Computed values

TaSn2PtSe8 (Pm), sheet, 1 layer / HISS+SOC / calculated energy band gap: 0.00 eV
Hf3Ti2Se8Te2 (Cm), sheet, 2 layers / rVV10 / calculated energy band gap: 0.00 eV
MnNi3Ga2 (P-3m1), (11-20) surface, 8.1 Å film / vdW-DF2 / calculated energy band gap: 0.00 eV
trigonal Na5RbAs2 (P3m1, no. 156) / TASK / calculated energy band gap: 1.43 eV
tetragonal Al2Cu2PtCoZr2 (P-4m2, no. 115) / vdW-DF3-opt2 / calculated energy band gap: 0.00 eV
tetragonal Al4GaP2As3 (100) (I-4m2, no. 119), 7.9 Å thick layer / HSE06 / calculated energy band gap: 1.85 eV
orthorhombic Ga2Zn2Hf (001) (Cmcm, no. 63), 7.7 Å thick layer / r2SCAN+rVV10+SOC / calculated energy band gap: 0.00 eV
Rb2LiTiCl6 (P-3m1) / HSE12s (remark: doubtful: the cells may differ in a second way, such as a distortion that only some of them made, so their differences needn't come from the stated change) / calculated energy band gap: 3.34 eV
tetragonal Cr2La2CSi2 (100) (I4/mmm, no. 139), 9.9 Å thick layer / r2SCAN / calculated energy band gap: 0.00 eV
BSe (P-3m1) / EV93 / calculated energy band gap: 2.26 eV
tetragonal AlAgMg2Se4 (I-42m, no. 121) / HSE06 / calculated energy band gap: 2.89 eV
monoclinic Ba2SiO4 (010) (P2_1/m, no. 11), 11.4 Å thick layer / HSE12s / calculated energy band gap: 5.00 eV
monoclinic Zr3Ca2O8 (C2/m, no. 12) / PBEsol / calculated energy band gap: 3.78 eV
NbCo2 (P63/mmc) / r2SCAN / calculated energy band gap: 0.00 eV; vs experimental value: NbCo2 (MgCu2 type, Fd-3m): band gap 0 eV (a metal, no gap)
monoclinic Ni2Co3Ru2 (010) (Cm, no. 8), 8.9 Å thick layer / HSE06 / calculated energy band gap: 0.00 eV
tetragonal Co2BaN2 (101) (I4/mcm, no. 140), 10.0 Å thick layer / HSE06 / calculated energy band gap: 0.00 eV
hexagonal ZnPdY (10-10) (P-62m, no. 189), 18.7 Å thick layer / WC / calculated energy band gap: 0.00 eV
monoclinic Al2InAs2Sb (Cm, no. 8) / HSE06 / calculated energy band gap: 1.56 eV
tetragonal Pt5Rh4 (I4/mmm, no. 139) / LDA (VWN) / calculated energy band gap: 0.00 eV
monoclinic WTa2ZrC4 (C2/m, no. 12) / HSE06 / calculated energy band gap: 0.00 eV
Ti3Mo (Fm-3m) / AM05 / calculated energy band gap: 0.00 eV
Mg3Ir2PtIn3 (P-62m) / r2SCAN+SOC / calculated energy band gap: 0.00 eV
LaPbSbO6 (P312), (11-20) surface, 5.5 Å film / HSE06 / calculated energy band gap: 3.13 eV
orthorhombic Pb2TeS (Pmmm, no. 47) / HISS / calculated energy band gap: 0.72 eV
orthorhombic Sr2Ba2LiB3N6 (Fmmm, no. 69) / HSE06 / calculated energy band gap: 3.31 eV
orthorhombic IrV2Ti (110) (Ama2, no. 40), 5.9 Å thick layer / HSE06 / calculated energy band gap: 0.00 eV
AgCd2GaO4 (I-42m), (100) surface, 7.7 Å film / r2SCAN / calculated energy band gap: 0.82 eV
cubic GaAgMgCa (110) (F-43m, no. 216), 9.8 Å thick layer / HSEsol / calculated energy band gap: 0.00 eV
rhombohedral Al4AgLaGe2 (10-10) (R-3m, no. 166), 6.1 Å thick layer / HSE06 / calculated energy band gap: 0.00 eV
monoclinic HfSeTe (C2/m, no. 12), 2D form, thickness of 3 layers / MS0 (remark: doubtful: the gap is so narrow that the bands may be crossed or inverted) / calculated energy band gap: 0.02 eV
orthorhombic Cu2Ni3Co (100) (Pmn2_1, no. 31), 6.2 Å thick layer / r2SCAN / calculated energy band gap: 0.00 eV
BiTeS (C2/m), (110) surface, 8.2 Å film / optPBE-vdW / calculated energy band gap: 0.00 eV